{"formula": "Si(001)-(2×1) surface terminated with hydrogen except at the reaction site", "case": "band of the rock of SnH3 bonded to Ge (2 modes per cell) at the reacting site after the step SnH4(g) → SnH3* + H* (at the two atoms of one dimer (bare Ge and bare Ge)), 2.4 nm² cell", "xc": "r2SCAN+rVV10", "remark": "the product may have lower forms", "harmonic wavenumber (intensity-weighted mean) [cm-1]": 378, "harmonic wavenumber with D in place of H [cm-1]": 278}
{"formula": "amorphous SiO2 with 4.1 OH per nm²", "case": "band of the C-C stretch of CH3 bonded to C (mixed with the N-C stretch of CH3 bonded to N; one mode per cell) at the reacting site after the step O-H* + Hf(NEtMe)4 → O-Hf(NEtMe)3* + HNEtMe, 1.5 nm² cell", "xc": "r2SCAN+rVV10", "remark": "such values missed their lab check in r2SCAN+rVV10; one small patch, and a learned potential made the glass; the product may have lower forms", "harmonic wavenumber [cm-1]": 1043}
{"formula": "α-Al2O3", "sg": "R-3c", "case": "Hf on Al's site next to interstitial H, charge 0, C3 symmetry, local vibrational mode: the 2nd highest of 2, 2-fold degenerate", "xc": "HSE06 at r2SCAN's lattice", "harmonic wavenumber [cm-1]": 1217}
{"formula": "β-Si3N4(0001) with 6.0 NH2 and 6.0 NH per nm²", "case": "band of the symmetric N-H stretch of weakly hydrogen-bonded NH2 bonded to Si (7 modes per cell) at the reacting site before the step N-H* + MoCl5 → N-MoCl4* + HCl, 1.5 nm² cell", "xc": "r2SCAN+rVV10", "remark": "such values missed their lab check in r2SCAN+rVV10", "harmonic wavenumber (intensity-weighted mean) [cm-1]": 3499, "harmonic wavenumber with D in place of H [cm-1]": 2529}
{"formula": "monoclinic HfO₂", "case": "W substituting for Hf complexed with C substituting for O, charge 0, at a 3-fold site of O, C1 symmetry, local vibrational mode: the only one, mainly a stretch of W-C", "xc": "r2SCAN meta-GGA", "remark": "its lab check passed, but had no case like this", "harmonic wavenumber [cm-1]": 1120, "harmonic wavenumber (¹³C in place of ¹²C at the defect's C) [cm-1]": 1079}